Computed values

With PBEsol (partly with r2SCAN force constants) + T-matrix and Boltzmann transport, we obtain for a W-for-Al substitution in zinc-blende aluminium antimonide (charge +1, 2 unpaired electrons, no free-carrier scattering, 1e20 defects/cm³) (remark: the same calculation in r2SCAN missed its lab check on dopants that give free carriers; the defect's scattering is probably a little low; leaves out scattering by the defect's spin or reorientation) a kL (T = 300 K, boundary scattering length 20 nm) of 3.58 W/m-K, a kL (T = 300 K, boundary scattering length 100 nm) of 6.68 W/m-K and a kL (T = 300 K, boundary scattering length 1000 nm) of 11.1 W/m-K.
Calculations on an interstitial Fe atom in zinc-blende Ge0.5Si0.5 (ordered model, charge +1, 3 unpaired electrons, no free-carrier scattering, 1e20 defects/cm³) with r2SCAN + T-matrix and Boltzmann transport (remark: this method missed its lab check on dopants that give free carriers; leaves out scattering by the defect's spin or reorientation; rough, as its electronic state depends on the k-points; the real, disordered material conducts heat much less well) yield a kL (T = 300 K, boundary scattering length 20 nm) of 8.16 W/m-K, a kL (T = 300 K, boundary scattering length 100 nm) of 17.2 W/m-K and a kL (T = 300 K, boundary scattering length 1000 nm) of 31.3 W/m-K.